{"formula": "Ca2ZnP2", "sg": "Cmc2_1", "xc": "r²SCAN", "reaction energy for release of solid zinc [eV per Zn atom]": 0.67, "first-stage gravimetric zinc release capacity [%]": 31.5}